Simulation summary

When the (001) surface of V10Mn in C2/m (9.7 Å film) is calculated with GGA-PBEsol, the work function is 3.99 eV.